Calculations on an ordered monolayer of the alcohol C12H26O (R-OH → RO* + ½ H2, R = dodecyl) on pristine (110) facet of W (surface density 4.72 molecules per nm², 1 in each cell) with optB88-vdW on rev-vdW-DF2 geometries (remark: not checked against measurements) yield an average reaction energy per adsorbate (uncoated surface and gas as reference, negative = favourable) of -2.87 eV.

Calculations on the gas-phase reaction Ti(NMe2)3(OEt) → Ti(NMe2)2(OEt) + NMe2 with a collision-limit estimate on CCSD(T)//PBE0-D3(BJ) (remark: not checked against measurements) yield a log₁₀ of the upper-bound high-pressure-limit rate coefficient in s⁻¹ at 200 °C of -17.2, a log₁₀ of the upper-bound high-pressure-limit rate coefficient in s⁻¹ at 300 °C of -10.7 and a log₁₀ of the upper-bound high-pressure-limit rate coefficient in s⁻¹ at 400 °C of -6.1.

With r2SCAN+rVV10, we obtain for the band of the rock of SiH3 bonded to Si (2 modes per cell) at the reacting site after the step Si2H6(g) → Si2H5* + H* (at the two atoms of one dimer (bare Si and bare Si)) on H/Si(001)-(2×1) (fully covered apart from the reacting sites) (supercell cross-section 2.4 nm²) (remark: the product may have lower forms) a harmonic band position averaged over modes with intensities as weights of 508 cm-1 and a harmonic frequency of the deuterated isotopologue (D replacing H) of 416 cm-1.

Calculations on the gas-phase dissociative ionization e⁻ + As(iPr)Cl2 → As(iPr)Cl + Cl⁺ + 2 e⁻ with r2SCAN-D4//ωB97X-D3(BJ) (remark: not checked against measurements) yield a thermodynamic threshold (T = 0 K) of 16.36 eV.